Calculated properties

formula	symmetry	case	method	E$_{vac}$ − E$_{VBM}$ [eV]
K$_2$CuO$_2$	-	(110)-cut slab, ~11 Å thick, indexed on the ordered crystal's axes	r2SCAN	3.62
KIO$_2$F$_2$	Pca2$_1$	(100) facet, 12.4 Å thick film	r2SCAN	6.63
AgCuGeSe$_3$	Cc	(010) facet, 18.1 Å thick film	HISS	5.84
BeZn2Te3	-	(100) film, about 8 Å thick ({110} on the underlying cubic axes)	PBEsol+D3	5.24